DFT results

## substitutional silicon at the Zr site in the 180° polarization domain wall lying on (100) in Pca2_1 ZrO<sub>2</sub>, with the tetragonal pattern kept and the polar layers in register, charge 0, defect at (0, 0, 0) of the non-polar parent's cell, one defect per 51 Å² of wall
r2SCAN+rVV10 results
shortest bond length of Si at its most favourable position at the domain wall: 1.67 Å
Si Bader charge at the energetically favoured wall site: 3.30 e
distance from Si to its nearest bonded neighbour in the preferred domain: 1.67 Å
Bader charge of Si in its preferred domain: 3.30 e